Computed values

At the PET-OMat-S (machine-learned potential) level, a monoclinic HfZrNiP(010) slab (space group P21/m, No. 11) (5.4 Å thick layer) shows a specific surface energy of 2.0 J/m^2.